formula & symmetry & case & method & remark & calculated energy gap [eV] \\
\hline
V$_{3}$Ru$_{4}$Zn & No. 166 & (11$\bar{2}$0) facet, 4.2 Å film & HISS & - & 0.0 \\
CdZnS2 & Pmn21 & (110) surface, 3.4 Å film & HSE06 & - & 3.4 \\
Li$_{2}$BeGe & No. 216 & - & HSEsol & - & 0.6 \\
Co2VSiGe & Cmcm & - & optB86b-vdW & - & 0.0 \\
Zr$_{3}$SnO$_{8}$ & No. 121 & - & HSE12 & - & 6.1 \\
La2NiRuO6 & P21/c & - & HISS & - & 2.9 \\
FeBi$_{2}$F$_{8}$ & No. 12 & (100) facet, 9.3 Å film & HISS & - & 3.2 \\
MgMnRhPt & No. 216 & (110) facet, 4.3 Å film & HSE06 & - & 0.0 \\
Sr$_{2}$Pd$_{2}$Si$_{3}$Ge$_{3}$ & No. 5 & - & HSE06 & - & 0.0 \\
MgScRhPt & F-43m & (110) surface, 8.9 Å film & HSE06 & - & 0.0 \\
AlSnO$_{3}$ & No. 162 & (11$\bar{2}$0) facet, 7.5 Å film & HISS & doubtful: a missing or small moment may come from starting with too little spin, or none & 0.0 \\
Rb2Mg2BiAs & Imma & - & r2SCAN & - & 1.1 \\